Task: estimate the rev-vdW-DF2 with HSE06 band edges result for Se-site S in alpha-GeSe (No. 62) (with the pure elements as reservoirs) (remark: not checked against measurements).
Answer: formation energy with Fermi level in mid gap -0.13 eV and most stable charge with Fermi level in mid gap 0.00 e

Q: What does PBEsol ΔSCF on HSE06 geometries give for an O atom (bonded to 1 Al at 1.84 Å, 1 Zn at 2.04 Å and 2 In at 2.23 to 2.49 Å; 3.9 Å from the defect's centre; 0.2 Å into the amorphous InGaZn4O7 from the interface) at an O vacancy with added 2 F (charge 0; 0.9 Å into the amorphous Al2O3 from the interface) in a stack of a-Al2O3 on a-InGaZn4O7 (remark: atoms' shifts narrowly missed their lab check; one small model of the interface)?
A: The core-level O 1s binding-energy shift (relative to the mean line inside the amorphous InGaZn4O7 without the defect) is 0.30 eV, the initial-state part of the O 1s shift (relative to the mean line inside the amorphous InGaZn4O7 without the defect) is 0.09 eV and the final-state (screening) part of the O 1s shift (relative to the mean line inside the amorphous InGaZn4O7 without the defect) is 0.21 eV.